DFT results

[DFT-r2SCAN] calcium silver copper silicide (CaAgCuSi2) (I-4m2, no. 119), (100)-oriented surface, 6.2-Å-thick slab: average distance from each atom to its closest neighbor = 2.514 Å, slab thickness d between the centres of the outermost atoms = 4.578 Å, min. internuclear distance = 2.302 Å
[HISS+SOC] (100)-oriented ordered AlP0.4As0.6 surface (C2, no. 5), 8.8-Å-thick slab: electron affinity (EA) = 4.57 eV
[DFT-PBEsol] NaBiHf2O6 (R3), neutral H interstitial, 40-atom cell: total spin moment per cell = 1 Bohr magnetons, largest local spin magnetic moment μ_spin = 0.180 Bohr magnetons
[DFT (LDA)] Ti7WCu8 (Amm2), neutral Ti vacancy (site 2 of 5), 32-atom cell, from the pure elements (remark: doubtful: it includes the strain energy of another functional's geometry): formation enthalpy = 3.67 eV